Simulation summary

compound & symmetry & theory & result \\
\hline
monoclinic Ca2Fe2Si2C & No. 12 & r²SCAN & log moment slope with log volume 6.40; hydrostatic bulk modulus 73.2 GPa \\
orthorhombic Ti2TaCo3 & No. 74 & r²SCAN & spin wave stiffness 679 meV Å²; exchange stiffness 12 pJ/m \\
tetragonal Cu2Au2Sn & No. 127 & r²SCAN & quadrupole coupling size (Au) 135 MHz; highest NQR line (Au) 74.4 MHz \\
CuAu2GeTe4 & I-4 & r2SCAN+rVV10 & field gradient Vzz (Ge) 0.00 ×10²¹ V/m² \\